Calculated properties

Task: estimate the optB86b-vdW result for R-type (parallel) bilayer GaSe sliding from the AbbA BccB state to the AbbA CaaC state (+2% in-plane biaxial strain, sites labeled bottom to top, uppercase for anions and lowercase for cations) (remark: the same calculation in r2SCAN+rVV10 missed its lab check; sensitive to the choice of valence shells).
Answer: width of a shear stacking boundary according to the Frenkel-Kontorova model 3.91 nm

Q: What does DFT-r2SCAN give for a W–H defect pair (W_Hf–H_i) in monoclinic hafnium oxide [P21/c] (net magnetization 1 μB (q = 0), 2 μB (q = -1)) (remark: from an extrapolated curve; such barriers missed their lab check, and real ones can be far lower)?
A: The classical activation energy for electron capture at charge 0, from the CC diagram is 0.06 eV and the nonradiative electron capture barrier in the Marcus approximation, charge state 0 before capture is 0.06 eV.

Task: estimate the HSE06 on r2SCAN geometries result for an O atom (bonded to 2 In and 2 Ga at 1.90 to 2.22 Å) in amorphous In-Ga-O with In:Ga = 2:1 (pristine, quenched model 8) (remark: such values missed their lab check; a learned potential made the glass).
Answer: ¹⁷O NMR quadrupolar coupling parameter C_Q 2.59 MHz

Q: What does optB86b-vdW on r2SCAN geometries give for vacancy-mediated Zr diffusion in ditungsten carbide [P-31m] (at a W lattice site with a paired W vacancy, rich limits bounded by the pure elements or by spontaneously forming vacancies, no competing compounds included) (remark: the same calculation in r2SCAN missed its lab check; diffusion in real samples may be far faster)?
A: The activation energy of diffusion with equilibrium vacancies, W-rich is 4.69 eV and the activation energy of diffusion with equilibrium vacancies, C-rich is 4.61 eV.

Q: What does r2SCAN-D4/SMD//B3LYP-D4 with no outer waters give for the aqueous conversion of [Cr(NH3)(H2O)5]²⁺ (octahedral, quintet) to [Cr(NH3)(H2O)4]²⁺ (square pyramidal, quintet) (mass-balanced with liquid-phase water) (remark: not checked against measurements)?
A: The standard Gibbs energy difference (products − reactants) at 25 °C is -1.3 kJ mol⁻¹.

Q: What does ωB97M-V/SMD//B3LYP-D4 give for the third transition state of the Si-Ge bond rupture mechanism in the wet etching of SiGe by aqueous OH⁻ (cluster model SiH2(GeH3)-GeH3) (2 further explicit waters, etchant at 1 mol/L, associative path; at this point: H transfer)?
A: The net atomic charge of the silicon centre from intrinsic atomic orbitals is 0.89 e and the IAO partial charge of the leaving germanium atom is -0.11 e.

Q: What does DD-r2SCAN give for Fe on La's site in hexagonal La2O3 [P-3m1] (net spin 6 μB at charge +3 and 7 μB at charge +2, in a metastable form at charge +3) (remark: the same atoms are lower as another defect; may be a broken-symmetry spin state; such values missed their lab check)?
A: The E_em^vert (e⁻ capture, initial q = +3) is 3.95 eV.

Q: What does transition-state theory with Eckart tunneling on CCSD(T)//ωB97X-D3(BJ) give for the protolytic elimination of CH4 from AlH(CH3)2 + CH3SH to form AlH(CH3S)(CH3) in the gas phase (remark: the same calculation in ωB97M-V missed its lab check on rates)?
A: The log10 of the high-pressure-limit rate constant (cm³ molecule⁻¹ s⁻¹) at 100 °C is -17.4, the log10 of the high-pressure-limit rate constant (cm³ molecule⁻¹ s⁻¹) at 200 °C is -16.8, the log10 of the high-pressure-limit rate constant (cm³ molecule⁻¹ s⁻¹) at 300 °C is -16.4 and the log10 of the high-pressure-limit rate constant (cm³ molecule⁻¹ s⁻¹) at 400 °C is -16.0.

Task: estimate the rev-vdW-DF2 result for Si3H8* + Cl* → SiH3SiH2SiH2* + HCl* on Ni/Si-terminated NiSi(111) with 6.9 Cl·nm⁻² preadsorbed (1.16 nm² surface supercell) (remark: the surface itself rearranges).
Answer: Si-H bond length in the transition state (breaking bond) 1.96 Å, H-Cl separation at the saddle point for the nascent bond 1.57 Å, imaginary frequency of the transition state (magnitude, rigid slab) 763 cm⁻¹, net Bader charge of the adsorbate at the transition state -0.19 e and E_ZPE(TS) − E_ZPE(IS) -0.13 eV

Task: estimate the r2SCAN on r2SCAN+rVV10 geometries result for an O atom (in C2H6ClO3Si; bonded to O and Si) of the adsorbed product of the step O-SiMe2Cl* + O3 → O-SiMeCl(OOOMe)* (earlier: SiMe2Cl2 binds at O-H and loses Cl as HCl) on α-cristobalite SiO2 (101) with silanol number α_OH = 4.9 nm⁻² (single silanols) (surface coverage 0.61 nm⁻²) (remark: the product may have lower forms; less sure, as electrons probably drifted into a level that the hole pulls down).
Answer: final-state Bader charge of O, including the core-hole charge -0.46 e and adsorbate Bader electron gain in the core-hole state (overstates charge transfer) 0.09

Task: estimate the DFT-r2SCAN result for an additional cobalt atom in the amorphous Ta2O5 matrix (q = +2, E_F = E_g/2 above the VBM, average of the lowest-energy sites of all cells) (remark: not checked against measurements; a learned potential made the glass).
Answer: solution energy with bulk cobalt as the reference state -0.85 eV and incorporation energy relative to an isolated Co atom -5.47 eV

Q: What does r2SCAN+rVV10 on rev-vdW-DF2 geometries give for an ordered monolayer of the carboxylic acid C12H24O2 (R-COOH → RCOO* + H*, R = undecyl, H* on a surface anion) on bare w-ZnO(10-10) (remark: this kind of calculation missed its lab check)?
A: The SAM packing density with the lowest energy per adsorbate (2.98 vs 3.98 vs 4.47) is 2.98 molecules/nm².

Task: estimate the DFT-PBEsol result for randomly placed Si atoms on Al sites in RuAl [Pm-3m] (6.1 per 100 lattice sites, or 12% of the Al sites).
Answer: N(E_F) 0.73 states/(eV atom)

Q: What does DFT-r2SCAN give for an In atom (neighbours O at 2.11, 2.12, 2.14, 2.18, 2.19 and 2.30 Å; nearest metal In at 3.08 Å) in a-In–Ga–Zn–O with cation ratio In:Ga:Zn = 1:1:2 (pristine, quenched model 7) (remark: not checked against measurements; a learned potential made the glass)?
A: The initial-state contribution to the In 1s binding energy shift from the average over In atoms in the defect-free film is -0.49 eV.

Task: estimate the DFT-r2SCAN result for a Zn atom (bonded to 4 O; 3.77 Å from the defect) at an O vacancy (charge +2; the missing O was bonded to 2 Ga and 2 Zn; nearest metals Ga at 1.9 Å, Zn at 2.2 Å, Zn at 2.3 Å, Ga at 3.3 Å and Zn at 3.6 Å) in amorphous Ga-Zn-O with Ga:Zn = 1:1 (remark: such values missed their lab check; a learned potential made the glass; includes a lasting rearrangement of the glass).
Answer: ⁶⁷Zn C_Q -29.3 MHz and η_Q 0.86

Q: What does RPBE//r2SCAN+rVV10 give for the reaction GaH(g) → GaH* (adsorption of a growth species) on clean InN(0001) surface with indium adatoms in a (2×2) arrangement (surface cell area 1.30 nm²) (remark: not checked against measurements; its electronic state is in doubt)?
A: The adsorbate binding energy E_b (negative if bound) is -1.99 eV.

Task: estimate the DFT-r2SCAN result for titanium dioxide [I41/amd] (anatase structure, uniaxial tension along [110], all other stress components relaxed) (remark: past the first instability in r2SCAN).
Answer: d(Ti–O) of the most stretched bond at tensile strain ε = 22.5% 2.082 Å, d(Ti–O) of the most stretched bond at tensile strain ε = 25% 2.105 Å, d(Ti–O) of the most stretched bond at tensile strain ε = 27.5% 2.129 Å, d(Ti–O) of the most stretched bond at tensile strain ε = 30% 2.154 Å, d(Ti–O) of the most stretched bond at tensile strain ε = 32.5% 2.180 Å and d(Ti–O) of the most stretched bond at tensile strain ε = 35% 2.205 Å

Q: What does transition-state theory on r2SCAN+rVV10 give for one Ar atom in amorphous Ga2O3 (at one cell's bottleneck, in a ring of 5 Ga and 5 O atoms, centred 1.69 Å from the nearest atom of the undisturbed glass, closest contact Ar to O 2.38 Å) (remark: not checked against measurements; a learned potential made the glass; bonds of the glass change; uncertain by an order of magnitude or more; a real film may be far more permeable)?
A: The log10 of that cell's dilute-gas permeability in mol/(m s Pa) at 25 °C is -82.3, the log10 of that cell's dilute-gas permeability in mol/(m s Pa) at 200 °C is -57.2 and the log10 of that cell's dilute-gas permeability in mol/(m s Pa) at 400 °C is -44.5.

Q: What does RPBE//rev-vdW-DF2 give for the reaction Ru(CH2CHCHCH2)(CO)3* → Ru(CO)3* + CH2CHCHCH2* on Ru(0001) precovered with 7.5 CO per nm² (1.59 nm² cell) (remark: the saddle has no imaginary mode on a rigid slab; the reactant is unbound in this method, so this means little)?
A: The E_TS − E_IS, with the adsorbed reactant as initial state is 1.85 eV.

Task: estimate the DD-r2SCAN result for a Mg–vacancy defect pair (Mg_Si–V_C) in 4H-silicon carbide (most stable configuration of each charge state) (remark: not checked against measurements).
Answer: lowest diagonal component of the elastic dipole tensor in its principal axes, for charge state -1 and a Fermi level at the valence band edge (positive if it swells the crystal) -1.2 eV, intermediate principal component of the defect elastic dipole in charge state -1, Fermi energy at the valence-band maximum, positive for a defect that expands the host 3.2 eV and highest principal component of the elastic dipole tensor, P_max (charge state -1, Fermi level at the valence band maximum, positive for expansion of the host) 17.8 eV

Task: estimate the DFT-r2SCAN result for an O atom (bonded to 1 In and 3 Zn; 2.67 Å from the defect) at an O vacancy (charge 0; the missing O was bonded to 2 In and 2 Zn; nearest metals Zn at 1.7 Å, In at 2.1 Å, In at 2.1 Å, Zn at 2.7 Å and Zn at 3.3 Å) in amorphous In-Zn-O with In:Zn = 1:2 (remark: such values missed their lab check; a learned potential made the glass; it may ionize in a larger cell).
Answer: ¹⁷O NMR quadrupolar coupling parameter C_Q -2.03 MHz and η_Q 0.47

Q: What does DFT-r2SCAN give for an O atom (bonded to 3 Ga; 3.26 Å from the defect) at interstitial H (charge -1; as a hydroxyl; nearest metals Ga at 2.4 Å, Ga at 2.6 Å, Ga at 2.8 Å, Ga at 2.9 Å and Ga at 3.1 Å) in amorphous Ga-Zn oxide (Ga:Zn = 2:1) (remark: not checked against measurements; a learned potential made the glass; metals trap two of the electrons; without the cell's charged background, about 0.2 eV higher per unit of positive charge; with the core hole its sign may differ)?
A: The initial-state contribution to the O 1s binding energy shift from the average over O atoms in the defect-free film is 0.25 eV and the initial-state contribution to the O 1s binding energy shift, referenced to the same atom with no defect present is 0.17 eV.

Task: estimate the DFT-r2SCAN result for an O atom (bonded to 1 In, 1 Ga and 1 Zn at 1.82 to 2.09 Å) (the higher in coupling of 2 such) in a-In–Ga–Zn–O with cation ratio In:Ga:Zn = 3:1:1 (pristine, quenched model 8) (remark: such values missed their lab check; a learned potential made the glass).
Answer: ¹⁷O NMR quadrupolar coupling parameter C_Q 4.68 MHz and η_Q 0.65

Task: estimate the binary-encounter-Bethe (BEB) theory on Hartree-Fock orbitals with an ωB97M-V threshold result for gaseous Mg(NEtMe)2 (name: bis(ethylmethylamido)magnesium) (remark: this method missed its lab check).
Answer: maximum total electron ionization cross section σ_max 23.8 Å²

Q: What does ωB97M-V/SMD//B3LYP-D4 give for the aqueous cleavage of the Ge-O bond of GeH2(GeH3)-OH (a cluster model of germanium) by F⁻ (3 added explicit waters, c(etchant) = 1 mol/L, along the associative path) (remark: this method missed its lab check; rough, as its top isn't a saddle)?
A: The gas-phase electronic component of the free-energy barrier at 25 °C is 26.8 kJ mol⁻¹, the ΔΔG‡_solv (continuum model, 25 °C) is -1.1 kJ mol⁻¹, the zero-point component ΔE_ZPE of the Gibbs activation energy at 25 °C is 5.2 kJ mol⁻¹, the thermal enthalpy contribution to ΔG‡ at 25 °C is -0.1 kJ mol⁻¹ and the entropic component of the activation free energy (−TΔS, 25 °C) is 52.8 kJ mol⁻¹.

Task: estimate the DFT-PBEsol result for Ti diffusion along the Σ13 (510)[001] symmetric tilt grain boundary in bcc Mo (remark: the same calculation in r2SCAN missed its lab check).
Answer: E_seg relative to the most stable bulk Mo site (negative = bound) -0.06 eV

Task: estimate the PBEsol ΔSCF on r2SCAN+rVV10 geometries result for a Cl atom (bonded to B; accepting an H bond from N; one of 2 alike) of intact adsorbed BCl3 on AlN(10-10), with one NH2 on each top Al and one H on each top N (coverage 1.08 per nm²) (remark: not checked against measurements).
Answer: Cl 2p3/2 XPS chemical shift referenced to the Cl atom bonded to B in the free BCl3 molecule -3.48 eV

Q: What does DFT-r2SCAN give for a N dopant on an O site (N_O) in θ-alumina [C2/m] (3-fold Al-coordinated O site, mean distance 1.79 Å, total magnetic moment 1 μB for q = 0 and 0 μB for q = -1, metastable configuration for q = -1)?
A: The configuration-coordinate difference ΔQ between the q = 0 and q = -1 equilibrium geometries is 1.32 amu^½ Å and the peak atomic displacement for the 0/-1 charge-state pair is 0.15 Å.

Task: estimate the HSE06-D3(BJ) on r2SCAN+rVV10 geometries result for a bilayer of ZrSSe (S-Zr-Se from the bottom) on GaSe in AbbA AbC stacking (bottom-up stacking notation, uppercase anions, strained into a commensurate 1×1 cell) (remark: not checked against measurements; sensitive to the layer spacing, which this method didn't relax).
Answer: stacking energy ΔE referenced to AbbA BcA 109.91 meV per unit cell

Task: estimate the r2SCAN+rVV10 result for isolated Bi(ads) at step B (triangular microfacet) of Hf(0001) (remark: the slab's magnetism may be an artefact).
Answer: energy at the lower step edge relative to the terrace -0.627 eV

Q: What does harmonic transition-state theory on r2SCAN+rVV10//rev-vdW-DF2 give for the reaction RhCl(PF3)2* → RhCl(PF3)* + PF3* on Rh(211) precovered with 5.6 Al per nm² (1.78 nm² cell) (remark: the same calculation in rev-vdW-DF2 missed its lab check on clean surfaces' barriers; an adsorbed state may be short-lived; it may split as it lands; the slab's lower magnetic state isn't used; may be too fast, as any rise to the separated fragments isn't counted)?
A: The log10(k_1/s⁻¹), forward step, T = 200 °C is 7.8, the log10(k_1/s⁻¹), forward step, T = 300 °C is 8.7 and the log10(k_1/s⁻¹), forward step, T = 400 °C is 9.3.

Task: estimate the DFT-PBEsol result for the band of the bend of GeH bonded to Ge and two Si (2 modes per cell) at the reacting site after the step SiH3CH3(g) → SiH2CH3* + H* (at two bonded surface atoms (bare Ge and bare Ge)) on otherwise hydrogen-covered silicon (110) face (1.3 nm² supercell) (remark: the product may have lower forms).
Answer: intensity-weighted mean harmonic frequency 548 cm⁻¹